Simulation summary

| compound | case | method | remark | O 1s BE shift (initial state only) vs. mean O BE of the defect-free film [eV] | initial-state contribution to the O 1s binding energy shift, referenced to the same atom with no defect present [eV] |
|---|---|---|---|---|---|
| amorphous In-Ga-Zn oxide (In:Ga:Zn = 2:3:1) | O atom (bonded to 3 In; to 4 In without the defect; 1.86 Å from the defect) at an O vacancy (charge +2; the missing O was bonded to 4 In; nearest metals In at 2.0 Å, In at 2.3 Å, In at 2.3 Å, In at 2.4 Å and Ga at 3.8 Å) | r2SCAN meta-GGA | not checked against measurements; a learned potential made the glass; includes a lasting rearrangement of the glass; without the cell's charged background, about 0.2 eV higher per unit of positive charge; with the core hole its sign may differ | -0.11 | 0.34 |